Crystal	Case	Method	Remark	Bader charge of the reacting Hf atom at the transition state [e]	Bader charge of the reacting Cl atom at the transition state [e]
amorphous SiO2 film surface with an areal OH density of 4.1/nm²	reaction O-H* + HfCl4 → O-HfCl3* + HCl at a full inhibitor layer of benzotriazole (bound by benzotriazole + OH* → C6H4N3* + H2O; 2.1 per nm²), 1.45 nm² cell	r²SCAN+rVV10	one patch of a glass that a learned potential made; the slab has a lower form	2.51	-0.56
bare ruthenium(0001)	reaction HfCl4 → HfCl3* + Cl* at a full inhibitor layer of hexanethiol (bound by HexSH → C6H13S* + ½ H2; 5.7 per nm²), less one molecule per cell,, 1.57 nm² cell	r²SCAN+rVV10	the inhibitors move aside, over an unknown barrier	2.16	-0.54